DFT (r2SCAN) run on alpha-ZnP₂, -0.75% uniaxial deformation along [001] (remark: without LO-TO splitting) finished: highest optical phonon frequency at Γ = 483 cm⁻¹